DFT results

formula; system; functional; remark; log10 of the net rate per site in s⁻¹ at 150 °C, for this reaction in the absence of competing ones; log10 of the net rate per site in s⁻¹ at 250 °C, for this reaction in the absence of competing ones; log10 of the net rate per site in s⁻¹ at 350 °C, for this reaction in the absence of competing ones
clean tungsten (110) surface; "reaction Zr(NMe2)4 → C8H23N4Zr* + H* (by C-H scission; Zr(NMe2)4 = tetrakis(dimethylamido)zirconium) at a full inhibitor layer of (dimethylamino)trimethylsilane (bound by SiMe3(NMe2) → SiC5H14N* + ½ H2; 2.0 per nm²), less one molecule per cell,, 1.48 nm² slab cell, gas phase at 10 Pa"; transition-state theory on rev-vdW-DF2//r²SCAN+rVV10; "not checked against measurements; other bonds change too; with estimated vibrations"; 4.2; 4.1; 3.9